First-principles data

Ru(0001), with a quarter layer of O in hcp hollows (2×2), band of the skeletal bend at C bonded to three C, Pt and Ru (mixed with the skeletal bend at CH bonded to two C and Pt; Ru-C stretch of CH2 bonded to C and Ru; the 3rd highest in wavenumber of 4 such; one mode per cell) at the reacting site after the step Pt(MeCp)Me3 → C9H15Pt* + H* (Pt(MeCp)Me3 dissociates at a C-H bond of the ring's methyl), 1.0 nm² cell
functional: DFT (PBEsol)
remark: such values missed their lab check in r2SCAN+rVV10; the product may have lower forms
harmonic vibrational frequency: 376 cm-1

hydroxylated (0001) face of La2O3 in the hexagonal phase with an areal density of 10.0 OH per nm², band of the symmetric La-O stretch of OH bonded to Hf and two La (mixed with the skeletal bend at Hf bonded to three Cl and three O; one mode per cell) at the reacting site after the step O-H* + HfCl4 → O-HfCl3* + HCl, A_cell = 1.2 nm²
functional: rev-vdW-DF2
remark: such values missed their lab check in r2SCAN+rVV10; one of several forms of this termination; the product may have lower forms; less sure, as it couples to atoms that were held
harmonic vibrational frequency: 304 cm-1

β-Si3N4(10-10) with NH2 and NH coverages of 4.5 and 4.5 nm⁻², band of the symmetric N-H stretch of weakly hydrogen-bonded NH2 bonded to Si (one mode per cell) at the reacting site after the step N-H* + Hf(NMe2)4 → N-Hf(NMe2)3* + HNMe2, A_cell = 1.3 nm²
functional: rev-vdW-DF2
remark: such values missed their lab check in r2SCAN+rVV10; the product may have lower forms
harmonic vibrational frequency: 3332 cm-1

(101) surface of α-cristobalite SiO2 with 4.9 Q³ silanols/nm², band of the bend of OH bonded to Si (mixed with the Si-O stretch of OH bonded to Si; the higher in wavenumber of 2 such; one mode per cell) at the reacting site after the step O-HfCl3* + HCOOH → O-HfCl2(O2CH)* + HCl (earlier: HfCl4 binds at O-H and loses Cl as HCl), A_cell = 1.6 nm²
functional: DFT (PBEsol)
remark: such values missed their lab check in r2SCAN+rVV10; another conformer than in r2SCAN+rVV10; the product may have lower forms
harmonic vibrational frequency: 1018 cm-1

(-111) facet of monoclinic HfO2 hydroxylated to 2.3 terminal and 2.3 bridging OH sites per nm², band of the bend of OH bonded to two Hf (the highest in wavenumber of 4 such; 2 modes per cell) at the reacting site after the step (O)2HfCl2* + H2O → (O)2HfCl(OH)* + HCl (earlier: HfCl4 binds at O-H and loses Cl as HCl, then the grafted group loses Cl as HCl to another O-H), A_cell = 1.3 nm²
functional: DFT (PBEsol)
remark: such values missed their lab check in r2SCAN+rVV10; the product may have lower forms
ω_harm (intensity-weighted mean): 1136 cm-1

4H-CSi in #186, carbon-site chlorine neighboring oxygen in an interstitial position, 4H polytype, charge +1, Cs symmetry, local vibrational mode: the only one, an asymmetric Si-O-Si stretch
functional: RPBE at r²SCAN's lattice
remark: the structure may be metastable in r2SCAN; may depend on the cell's size and k-points
harmonic frequency: 1052 cm-1

α-quartz GeO2 in P3121, F on O's site next to Si on Ge's site, charge +1, C1 symmetry, local vibrational mode: the 2nd highest of 9
functional: DFT (r2SCAN)
remark: its lab check passed, but had no case like this; may lie within the host's longitudinal optical band
harmonic frequency: 1034 cm-1
harmonic wavenumber for ²⁸Si → ³⁰Si isotopic substitution at the Si atom of the defect: 1026 cm-1

MgO in Fm-3m, B on Mg's site, charge -1, C4v symmetry, local vibrational mode: the only one, mainly a stretch of O-B
functional: DFT (r2SCAN)
remark: its lab check passed, but had no case like this
harmonic frequency: 1097 cm-1
mode wavenumber in the harmonic approximation (defect B as B-10 rather than B-11): 1125 cm-1
ω_harm (¹⁶O→¹⁸O, one O at 1.35 Å from defect B): 1069 cm-1

AlN(10-10) surface with each top-layer Al capped by one NH2 and each top-layer N by one H, band of the bend of NH bonded to Al and Hf (mixed with the Hf-N stretch of NH bonded to Al and Hf; the higher in wavenumber of 2 such; one mode per cell) at the reacting site after the step N-H* + HfCl4 → N-HfCl3* + HCl, A_cell = 0.9 nm²
functional: DFT (PBEsol)
remark: the product may have lower forms
harmonic vibrational frequency: 971 cm-1

2H-MoS2 in P63/mmc, vacancy of S next to interstitial H, 2H polytype, at the measured lattice, charge -1, C3v symmetry, local vibrational mode: the 2nd highest of 2, 2-fold degenerate
functional: RPBE
harmonic frequency: 567 cm-1

anatase TiO2(001) surface carrying 4.7 terminal OH groups per nm², band of the torsion of OH bonded to Ti (mixed with the bend of OH bonded to Ti; the higher in wavenumber of 2 such; one mode per cell), A_cell = 1.3 nm²
functional: rev-vdW-DF2
remark: such values missed their lab check in r2SCAN+rVV10; the real surface's full reconstruction is left out
harmonic vibrational frequency: 1017 cm-1

Ge, substitutional aluminum dopant neighboring lithium in an interstitial position, at the measured lattice, charge 0, C3v symmetry, local vibrational mode: the 2nd highest of 4, 2-fold degenerate
functional: DFT (r2SCAN)
harmonic frequency: 368 cm-1
harmonic mode frequency ω (64-site supercell, Brillouin zone sampled at one point): 376 cm-1
vibrational frequency in the harmonic approximation with lithium-6 rather than lithium-7 in the defect centre: 391 cm-1

SeZn, zinc-site aluminum neighboring selenium-site nitrogen, charge 0, C3v symmetry, local vibrational mode: the 3rd highest of 4
functional: PBEsol at r²SCAN's lattice
harmonic mode frequency ω (64-site supercell, Brillouin zone sampled at one point): 321 cm-1

bare Mo(110), band of the antisymmetric deformation of CH3 bonded to three Mo (2 modes per cell) at the reacting site before the step Me* + H* → CH4 (earlier: CH4 dissociates at a bond to H), 1.1 nm² cell
functional: r²SCAN+rVV10
remark: such values missed their lab check in r2SCAN+rVV10
ω_harm (intensity-weighted mean): 1308 cm-1
ν̃_harm with H replaced by ²H: 958 cm-1

GaN, gallium-site iron neighboring beryllium in an interstitial position, charge 0, Cs symmetry, local vibrational mode: the 2nd highest of 4 found about its light atoms
functional: RPBE at r²SCAN's lattice
remark: may lie within the host's longitudinal optical band
harmonic frequency: 774 cm-1

amorphous InGaZnO4 with a surface OH density of 6.9 nm⁻², band of the bend of OH bonded to Al and In (the lower in wavenumber of 2 such; one mode per cell) at the reacting site before the step O-H* + O-AlCl2* → (O)2AlCl* + HCl (earlier: AlCl3 monomer binds at O-H and loses Cl as HCl), A_cell = 1.2 nm²
functional: DFT (PBEsol)
remark: such values missed their lab check in r2SCAN+rVV10; one small patch, and a learned potential made the glass; other bonds also changed, which the equation doesn't show
harmonic vibrational frequency: 964 cm-1

GaP, phosphorus-on-gallium antisite, charge 0, C3v symmetry, local vibrational mode: the highest of 3, 2-fold degenerate
functional: DFT (r2SCAN)
harmonic frequency: 449 cm-1
harmonic mode frequency ω (64-site supercell, Brillouin zone sampled at one point): 455 cm-1

O4SiZr in #141, hydrogen in an interstitial position neighboring hydrogen in an interstitial position, charge 0, C2 symmetry, local vibrational mode: the 2nd highest of 2, mainly a rattling of the whole H2 molecule
functional: DFT (r2SCAN)
harmonic frequency: 1177 cm-1

AsGa, arsenic-on-gallium antisite neighboring arsenic-site nitrogen, charge 0, C3v symmetry, local vibrational mode: the highest of 2, 2-fold degenerate
functional: PBEsol at r²SCAN's lattice
harmonic mode frequency ω (64-site supercell, Brillouin zone sampled at one point): 600 cm-1

InP, indium-site beryllium neighboring indium-site tin, charge 0, Cs symmetry, local vibrational mode: the 3rd highest of 6
functional: RPBE at r²SCAN's lattice
harmonic mode frequency ω (64-site supercell, Brillouin zone sampled at one point): 427 cm-1

bare (111)-oriented Ir, band of the Ir-C stretch of CH2 bonded to C and Ir (one mode per cell) at the reacting site after the step ZnEt2 → ZnEt* + Et*, A_cell = 1.0 nm²
functional: r²SCAN+rVV10
remark: such values missed their lab check in r2SCAN+rVV10; noisy force constants; the product may have lower forms
harmonic vibrational frequency: 481 cm-1
ν̃_harm with H replaced by ²H: 436 cm-1

OH/H-terminated Si(100)-(2×1) (one of each per dimer, all OH on the same side of the dimer row), band of the symmetric Si-O stretch of O bonded to two Si (mixed with the symmetric Si-C stretch of CH3 bonded to Si; one mode per cell) at the reacting site after the step O-H* + SiMe3(NMe2) → O-SiMe3* + HNMe2, A_cell = 1.2 nm²
functional: r²SCAN+rVV10
remark: the product may have lower forms
harmonic vibrational frequency: 555 cm-1
ν̃_harm with H replaced by ²H: 518 cm-1

hydroxylated α-Al2O3(0001), with 15.3 bridging OH per nm², band of the bend of CH bonded to two C and Ru (mixed with the C-C stretch of CH bonded to two C and Ru; wag of CH2 bonded to two C; the highest in wavenumber of 7 such; 2 modes per cell) at the reacting site after the step Ru(chd)(CO)3 → Ru(chd)(CO)2* + CO (chd = 1,3-cyclohexadiene), 1.4 nm² cell
functional: DFT (PBEsol)
remark: such values missed their lab check in r2SCAN+rVV10; the product may have lower forms
ω_harm (intensity-weighted mean): 1380 cm-1

bare (111)-oriented Rh, band of the W-Cl stretch of Cl bonded to W (one mode per cell) at the reacting site after the step WCl5 → WCl4* + Cl*, A_cell = 1.0 nm²
functional: rev-vdW-DF2
remark: such values missed their lab check in r2SCAN+rVV10; the product may have lower forms
harmonic vibrational frequency: 359 cm-1